Relaxed structures from a DFT study of the aqueous cleavage of the Si-N bond of Si(OH)3-NHSi(NH2)3 (a cluster model of silicon nitride) by HF2⁻; 3 further explicit waters

They can include metastable forms and fragments. Learned potentials proposed many of the starting structures.

The reactants' complex (2 F, 17 H, 4 N, 6 O and 2 Si atoms, charge -1, singlet), relaxed in B3LYP-D4 in a continuum of water:
31
pbc="F F F"
N 2.85 1.097 0.705
Si 1.651 0.047 0.127
N 2.208 -1.557 -0.056
N 0.443 0.049 1.503
N 0.781 0.568 -1.246
Si -0.492 -0.084 -2.212
O -0.021 -0.37 -3.767
O -0.955 -1.512 -1.576
O -1.677 1.015 -2.398
F -2.394 2.3 -0.351
F -1.621 -1.598 0.888
O -0.537 2.682 1.389
O -3.527 0.287 0.974
O 0.304 -3.445 1.196
H 2.612 2.001 1.111
H 3.762 1.129 0.252
H 3.002 -1.864 0.506
H 2.278 -1.937 -0.999
H 0.853 -0.239 2.398
H -0.377 -0.585 1.319
H 1.031 1.523 -1.513
H 0.696 -1.006 -3.905
H -1.257 -1.561 -0.621
H -1.965 1.541 -1.58
H 0.054 1.016 1.622
H -1.273 2.569 0.717
H -0.96 3.068 2.169
H -2.839 -0.419 0.952
H -3.123 1.044 0.483
H 0.988 -2.888 0.766
H -0.494 -2.87 1.147

The products' complex (2 F, 17 H, 4 N, 6 O and 2 Si atoms, charge -1, singlet), relaxed in B3LYP-D4 in a continuum of water:
31
pbc="F F F"
N 0.706 2.588 1.21
Si -0.093 1.644 0.005
N -1.166 0.566 0.868
N -1.139 2.35 -1.187
N 1.179 0.947 -0.888
Si -0.001 -2.392 -1.209
O 1.525 -2.485 -0.697
O -1.083 -1.95 -0.081
O -0.089 -1.507 -2.569
F -0.436 -3.902 -1.61
F 2.131 -1.719 1.589
O 2.465 0.7 2.603
O -2.042 0.268 -2.843
O -0.132 -2.61 2.609
H 1.391 3.277 0.899
H 0.139 2.989 1.958
H -2.161 0.788 0.813
H -0.934 0.396 1.848
H -0.697 2.988 -1.85
H -1.999 2.786 -0.848
H 0.99 0.394 -1.72
H 1.782 -2.156 0.239
H -1.106 -0.984 0.244
H 2.01 0.608 -0.409
H -0.861 -0.882 -2.691
H 2.313 -0.186 2.185
H 1.86 1.321 2.139
H -2.878 -0.051 -2.469
H -1.761 1.02 -2.248
H -0.666 -2.529 1.798
H 0.754 -2.278 2.31

An intermediate (2 F, 17 H, 4 N, 6 O and 2 Si atoms, charge -1, singlet), relaxed in B3LYP-D4 in a continuum of water:
31
pbc="F F F"
N 2.285 1.163 -0.133
Si 1.044 0.579 0.907
N 0.603 1.899 1.886
N 1.256 -0.753 1.976
N -0.265 0.034 -0.206
Si 0.01 -1.364 -1.617
O -0.126 -0.104 -2.726
O 1.478 -1.676 -0.879
O -1.344 -2.187 -1.155
F 0.326 -2.495 -2.866
F -2.674 -1.143 0.797
O -1.349 -1.403 3.075
O -3.641 1.191 0.115
O 0.967 2.477 -2.334
H 2.721 0.472 -0.743
H 3.009 1.736 0.302
H -0.043 1.778 2.663
H 0.548 2.84 1.505
H 1.847 -0.589 2.792
H 0.522 1.648 -2.608
H -1.067 -0.277 0.368
H -0.026 -0.394 -3.644
H 2.003 -2.362 -1.315
H -0.624 0.857 -0.7
H 1.518 -1.636 1.538
H -0.439 -1.192 2.759
H -1.896 -1.325 2.254
H -3.281 0.3 0.376
H -2.945 1.58 -0.435
H -1.896 -1.829 -0.407
H 1.479 2.177 -1.546
